Computed values

ZnSc2GeN4 [No. 82], on the lattice of ZnSc2SnN4 by r2SCAN meta-GGA → calculated smallest valence-to-conduction band gap at the same k-point 3.101 eV
RbOsF6 [No. 148] by r2SCAN meta-GGA → net spin moment 0.38 μ_B/atom
ordered Cd0.2Zn0.8Se0.8Te0.2 [No. 160] by DFT (PBEsol) → ΔHf -0.55 eV/atom
CaScLi2Ga2 [No. 164] by DFT (PBEsol) → atomic volume 20.1 Å^3/atom